{"compound": "Al2Te5", "space_group": "I4/m", "method": "HSE06", "calculated minimum vertical gap between the valence and conduction bands [eV]": 2.01, "calculated band gap including spin-orbit coupling [eV]": 1.58}
{"compound": "Bi14MoO24", "space_group": "P1", "method": "HSE06", "calculated minimum vertical gap between the valence and conduction bands [eV]": 3.86}